First-principles data

compound & symmetry & case & functional & remark & total energy with respect to the Cm configuration with 25% unlike-atom pairs [meV per atom] \\
\hline
Nb3AsP2 & Cm & Cm order with 50% unlike pairs & DFT (PBE) & doubtful: it includes the strain energy of another functional's geometry & 3.583 \\